Calculated properties

Y₃Ir₂In₄ (No. 174) by HISS => elastic stiffness coefficient c33 108.6 GPa, elastic stiffness coefficient c44 68.09 GPa, νH 0.315
Mg₆In₂N (No. 225), neutral In on the N site, 72-atom supercell by PBEsol => N(E) within ~0.4 eV of EF 0.390 states/eV per atom
Ag₄In₅ (No. 12) by PBEsol => formation enthalpy 0.01 eV atom⁻¹
ScAgSnS₃ (No. 63) by r2SCAN => harmonic average of the effective mass of holes over crystal directions 0.731 m_0
BaPtZn₃(100) slab (No. 107), 6.6 Å slab by PBEsol => surface formation energy 0.82 J/m2
Mg₂Sc₃Ni₂(110) slab (No. 65), 10.8 Å slab by HSE06 => net magnetic moment μ 0.12 Bohr magnetons per atom
Co₅NiGa₆(010) slab (No. 65), 12.0 Å slab by HISS => N(E) within ~0.2 eV of EF 0.183 states/eV per atom, spin polarization near EF 24.35 %, highest spin magnetic moment among all atomic sites 1.807 Bohr magnetons
PoI₄ (No. 2), S substituting for I (2-fold site), 1 out of 24 by rVV10 => substitution energy E_sub 1.51 eV
KRh₂P₂(100) slab (No. 139), 5.8 Å slab by PBEsol => workfunction 4.16 eV
Sr₄Pd₆Cu₂SnSb₇ (No. 44), dopants on mutually distant sites by r2SCAN => N(E) within ~0.4 eV of EF 0.389 states/eV per atom
Co2Se2BrCl (P-1) by r²SCAN+rVV10 (remark: doubtful) => average electron effective mass 0.70 m_0
WCuAl (No. 151) by LDA => N(E) within ~0.2 eV of EF 0.629 states/eV per atom